Calculated properties

amorphous InGaZnO4 of low density (5.24 g/cm³), O atom (bonded to 2 In and 1 Ga; 2.92 Å from the defect) at an O vacancy holding one H (charge -1; as H on metal; the missing O was bonded to 2 Ga and 2 Zn; nearest metals Ga at 1.8 Å, Zn at 2.5 Å, Ga at 2.9 Å, In at 3.3 Å and Zn at 3.5 Å) by r2SCAN meta-GGA (remark: not checked against measurements; a learned potential made the glass; it may ionize in a larger cell; metals trap two of the electrons, and in HSE06 such forms are almost never as stable as charge +1; includes a lasting rearrangement of the glass; without the cell's charged background, about 0.2 eV higher per unit of positive charge; with the core hole its sign may differ) → initial-state contribution to the O 1s binding energy shift from the average over O atoms in the defect-free film 0.10 eV, initial-state O 1s core-level binding energy shift relative to the same atom in the defect-free structure 0.14 eV